trifluoroarsine [P6₃], species: H2O by r2SCAN+D4 → energy liberated on incorporation of H₂O 0.70 eV per molecule, gravimetric H₂O uptake in the first step 41.0 %
KBe₄AsSe₃ [Amm2], species: H2O by rev-vdW-DF2 → energy liberated on incorporation of H₂O 3.24 eV per molecule, gravimetric H₂O uptake in the first step 2.1 %
Rb₅TlO₄ [P-1], species: H2O by r2SCAN → energy liberated on incorporation of H₂O 2.41 eV per molecule, gravimetric H₂O uptake in the first step 2.6 %
KLiNi₂O₄ [C2/m], species: H2O by r2SCAN+U → energy liberated on incorporation of H₂O 1.66 eV per molecule, gravimetric H₂O uptake in the first step 3.2 %